MoCl4* → MoCl3* + Cl* on Si-terminated tetragonal MoSi2(112) with 16.9 preadsorbed Si atoms/nm² (1.24 nm² cell) was studied in optB88-vdW//rev-vdW-DF2 (remark: the same calculation in rev-vdW-DF2 missed its lab check on clean surfaces' barriers; the surface itself rearranges; the layer rearranges into a lower form than its reference; the layer has a lower arrangement that the search missed; counts from the reactant's rearranged layer; the barrier may be too low, as DFT didn't follow the whole path), where its activation barrier from the adsorbed reactant equals 0.21 eV. An ordered monolayer of the amine C8H19N (R-NH2 → RNH2*, R = octyl) on unmodified palladium (111) (4.36 molecules per nm², 2 per cell) was studied in BEEF-vdW on rev-vdW-DF2 geometries (remark: not checked against measurements; r2SCAN+rVV10's magnetism here may be an artefact), where its reaction energy per molecule (from the uncoated surface and the gas, negative if favourable) equals -0.94 eV and its work function of the uncoated surface equals 5.47 eV. Within binary-encounter-Bethe (BEB) theory on G0W0 levels//ωB97X-D3(BJ), gaseous GaMe3(SMe2) (name: (dimethyl sulfide)trimethylgallium) (remark: this method missed its lab check) is found to have a peak total electron-impact ionization cross section of 23.7 Å². Niobium replacing silicon in zinc-blende Si0.5Ge0.5 (an ordered alloy, charge -1, spin 1, about Td symmetry, nucleus: Si with 4 Ge at 2.40 Å, 6.79 Å from the atom with the most spin, mean of 12 alike, the higher in isotropic coupling's size of 2 such) was studied in HSE06 (remark: the isotropic part lacks core polarization), where its isotropic ²⁹Si hyperfine coupling a equals 0.60 MHz and its axial ²⁹Si hyperfine coupling b (A∥ = a + 2b) equals 0.04 MHz. A Zn atom (bonded to 4 O; 2.44 Å from the defect) at interstitial H (charge -1; as H on metal; nearest metals In at 1.8 Å, Zn at 2.4 Å, Zn at 2.5 Å, In at 2.8 Å and Zn at 3.0 Å) in amorphous In-Ga-Zn oxide (In:Ga:Zn = 2:1:3) was studied in r2SCAN (remark: not checked against measurements; a learned potential made the glass; usually not the lowest form at this charge; without the cell's charged background, about 0.2 eV higher per unit of positive charge; with the core hole its sign may differ), where its initial-state Zn 1s binding-energy shift (relative to its element's mean in the defect-free film) equals 0.10 eV and its initial-state Zn 1s binding-energy shift (relative to the same atom without the defect) equals -0.02 eV. Within r²SCAN+rVV10, the etch step (*Ge)3GeBr + Br2(g) → (*Ge)2GeBr2 + *GeBr (Br2 breaking the Ge-Ge back bond) on Ge(111), with one Br on each top Ge atom (1.25 nm² cell) (remark: its k-points omit Γ, so the gap may be too wide) is found to have a highest occupied level of the slab (before the step, relative to vacuum) of -5.82 eV and a lowest unoccupied level of the slab (before the step, relative to vacuum) of -4.51 eV. Within r²SCAN+rVV10, polar orthorhombic (Pca21) Hf0.5Zr0.5O2 with Gd on 12.5% of the cation sites and compensating vacancies on 3.12% of the O sites (clamped to the polar phase's (111) plane at -2% biaxial strain, in its own lowest orientation, one quasi-random Hf14Zr14Gd4O62 cell) (remark: not checked against measurements; 4f levels left out) is found to have a computed band gap (counting any defect levels) of 4.17 eV. GB diffusion of Sn in the Σ5 (310)[001] symmetric tilt GB of fcc Rh was studied in RPBE (remark: the same calculation in r2SCAN missed its lab check), where its energy of the substitutional Sn above the most stable state of Sn there equals 0.00 eV, its energy of the pair of substitutional Sn and a vacancy on Rh sites above the most stable state of Sn there equals 0.76 eV and its energy of the Sn interstitial or interstitialcy above the most stable state of Sn there equals 0.87 eV. Within r2SCAN, a Ga atom (with a share of the trapped electrons; neighbours O at 1.86, 1.94 and 1.94 Å; nearest metal Ga at 2.54 Å; 4.01 Å from the defect) at interstitial H (charge -1; as a hydroxyl; nearest metals Ga at 2.3 Å, Ga at 2.3 Å, Zn at 3.0 Å, Ga at 3.0 Å and Ga at 3.1 Å) in a-Ga-Zn-O (cation ratio Ga:Zn = 5:1) (remark: a learned potential made the glass; the structure isn't a minimum in HSE06; metals trap two of the electrons) is found to have a gain of s electrons in the atom's sphere (relative to the same atom without the defect) of 0.09. An O atom (bonded to 1 Ga and 2 Zn; 3.29 Å from the defect) at interstitial H (charge -1; as a hydroxyl; nearest metals Ga at 2.4 Å, Ga at 2.6 Å, Zn at 2.7 Å, Ga at 2.8 Å and Ga at 2.8 Å) in a-Ga-Zn-O (cation ratio Ga:Zn = 1:1) was studied in r2SCAN (remark: such values missed their lab check; a learned potential made the glass; metals trap two of the electrons), where its quadrupole coupling C_Q of ¹⁷O equals 6.41 MHz and its field-gradient asymmetry η equals 0.44. the breaking of the Si-N bond of the SiN_x model cluster Si(NHSiH3)(NH2)2-NHSiH3 by the H3PO4/H3O⁺ pair in water (3 further explicit waters, etchant at 1 mol/L, its parts already together, associative path) was studied in ωB97M-V/C-PCM//B3LYP-D4 (remark: this method missed its lab check; the change with temperature is unreliable; probably overstates the barrier, as another protonated group would leave first; ωB97M-V's Si-N barriers are far below those from measured etch rates), where its log10 of the Eyring rate per bond in s⁻¹ (80 °C, 1 mol/L of preassociated etchant) equals 5.6 and its log10 of the Eyring rate per bond in s⁻¹ (160 °C, 1 mol/L of preassociated etchant) equals 6.7. the reaction of SiHCl3 with CH3CH2OH to form SiCl3OCH2CH3 and H2 in the gas phase was studied in ωB97M-V//ωB97X-D3(BJ) (remark: this method missed its lab check on activation energies), where its activation enthalpy at 298 K (from separated reactants, singlet path) equals 108.7 kJ/mol. Within PBEsol on r²SCAN+rVV10 geometries, an isolated slab with 10 metal-atom layers built from bulk ferroelectric Pca21 ZrO2 in the (111) orientation (polar axis c, with 1 × (F⁻ added on the positive face and O replaced by F on the negative face) per 46 Å² cell) (remark: not checked against measurements; the bare film is only metastable) is found to have an energy change from the bare film (per pair of charges put on the faces, taking up HF and giving off H2O, negative if favorable) of -3.790 eV. A rhodium substitutional in diamond cubic Si (charge -1) was studied in r2SCAN (remark: rough, as its electronic state depends on the k-points; its structure depends on the supercell's size), where its displacement of Rh from the lattice site equals 0.26 Å. Within r2SCAN, a Zn atom (bonded to 4 O; 3.32 Å from the defect) at interstitial H (charge +1; as a hydroxyl; nearest metals In at 2.6 Å, In at 2.6 Å, In at 2.8 Å, Zn at 2.9 Å and Zn at 3.1 Å) in a-In-Zn-O (cation ratio In:Zn = 1:1) (remark: not checked against measurements; a learned potential made the glass; without the cell's charged background, about 0.2 eV higher per unit of positive charge; with the core hole its sign may differ) is found to have an initial-state Zn 1s binding-energy shift (relative to its element's mean in the defect-free film) of -0.16 eV and an initial-state Zn 1s binding-energy shift (relative to the same atom without the defect) of -0.10 eV. The scandium–tantalum complex (Sc_Hf–Ta_Hf) in monoclinic HfO2 (charge -1, spin 1/2, about C1 symmetry, nucleus: Hf with 7 O at 2.01 to 2.27 Å, 4.01 Å from the atom with the most spin) was studied in DD-PBE0 on HSE06 geometries (remark: hardly checked against measurements for such a metal; the isotropic part lacks core polarization), where its isotropic ¹⁷⁷Hf hyperfine coupling a equals 5.29 MHz and its axial ¹⁷⁷Hf hyperfine coupling b (A∥ = a + 2b) equals 0.33 MHz.